Computed values

crystal & space group & theory & result \\
\hline
Cs2Tl2SnBr6 & C2/m & r2SCAN+rVV10 & nearest neighbours (Sn–Br) 2.98 Å; nearest neighbours (Tl–Br) 3.22 Å; nearest neighbours (Cs–Br) 3.53 Å \\
BaPr$_{2}$NiO$_{5}$ & Immm, #71 & r2SCAN+U & electrons per atom (filled shells, Ba 5p) 5.9; band centre from the valence band top (filled shells, Ba 5p) -11.86 eV; electrons per atom (filled shells, Pr 5d) 1.3; band centre from the valence band top (filled shells, Pr 5d) -2.68 eV; electrons per atom (filled shells, Ni 3d) 8.2; band centre from the valence band top (filled shells, Ni 3d) -2.81 eV \\